bare α-Al2O3(0001), surface Al atom (bonded to H and 3 O; 0.6 Å above the adsorbate-free surface's top heavy atom) beside reacted AlHMe2 (split into CH3Al (on O), H (on Al) and CH3 (on Al)), coverage 0.73 per nm²
functional: HSE06 ΔSCF on r2SCAN+rVV10 geometries
remark: its lab check passed, but had no case like this; other products may be lower
Al 2p3/2 binding energy shift relative to the substrate peak: -0.83 eV